{"formula": "reaction HfCpNCl* → HfCpN* + Cl* on Hf/N-terminated HfN(100)", "xc": "rev-vdW-DF2", "transition-state Hf–Cl bond length for the bond being broken [angstrom]": 3.44, "absolute value of the transition-state imaginary frequency, frozen slab [cm⁻¹]": 65, "net Bader charge on the adsorbate in the activated complex [e]": -1.15, "zero-point energy contribution to the forward activation barrier [eV]": -0.01}